DFT results

Si(001)-(2×1):H surface (termination intact outside the sites involved), band of the antisymmetric C-H stretch of CH3 bonded to Ge (2 modes per cell) at the reacting site after the step SiH3CH3(g) → SiH3* + CH3* (at neighbouring atoms of two dimers in one row (bare Ge and bare Ge)), in-plane cell area of 2.4 nm² / r2SCAN+rVV10 (remark: the product may have lower forms) / lowest harmonic frequency in the band 3125 cm^-1 / harmonic vibrational frequency of the band's highest mode 3136 cm^-1